First-principles data

Calculations on Ni2Ge [#194] (lattice fixed to that of Pd2Ge) with PBE yield a density of states within about 0.2 eV of the Fermi level of 0.921 states/eV per atom, a spin polarisation near the Fermi level of -3.38 % and a largest spin moment on one atom of 0.062 μB.

Calculations on V2ScYSi4S4 [#107] (biaxial ε∥ = +0.8%, (001) plane) with PBEsol yield a volume of 15.7 Å³ per atom.

Calculations on 10H-ZnS (uniaxial strain ∥ [0001]: +4.5%) with PBE yield a mean transverse strain of -0.926 %.

Calculations on GeSiC2 [P-4m2] with MACE-MPA-0 (machine-learned potential) yield an energy of formation of 0.06 eV per atom.

With r2SCAN, we obtain for NbWS2Te2 [#156] (uniaxial strain ∥ [11-20]: -3%) a density of states at the Fermi level of 0.790 states/eV per atom.

Experiment gives GaAs (sphalerite, F-43m) a band gap of 1.42 eV (298 K). With HSE06, we obtain for wurtzite GaAs [P63mc] a calculated band gap of 1.13 eV.

Calculations on CdHg2Zn2S5 [Imm2] (-1.5% biaxial strain in the (010) plane) with Stillinger-Weber (force field) yield a volume of 22.5 Å³ per atom.

Calculations on NbSi2 [#139] (lattice fixed to that of WSi2) with PBE yield a density of states within about 0.2 eV of the Fermi level of 0.320 states/eV per atom and a mean Fermi velocity of 6.748 10⁵ m/s.

Calculations on SnGePb6 [P-42m] (-0.75% biaxial strain in the (001) plane) with PBE yield a volume of 40.1 Å³ per atom.

Calculations on NaAsSeTe [R3m] with PET-MAD-S 1.6 (machine-learned potential) yield a bulk modulus of 37 GPa.

Calculations on ordered Mg0.4Zn0.6S0.8Se0.2 [#160] with PET-OMAD-S (machine-learned potential) yield a lowest optical phonon at the zone centre (negative if imaginary) of 43.13 cm⁻¹.

With PBE, we obtain for Al2Mg3Pd3 [#25] a density of states within about 0.2 eV of the Fermi level of 0.343 states/eV per atom.